First-principles data

formula & system & functional & remark & removal energy (at the easiest site found, with any ligands taken from the surface) [eV] \\
\hline
initially bare Mo(110), after adsorbing 14.3 Cl per nm² & removal of one surface atom as MoCl4(g), 0.84 nm² cell & r²SCAN+rVV10 & not checked against measurements; a rebuilt layer, which a real surface needn't reach; an upper bound & -0.03 \\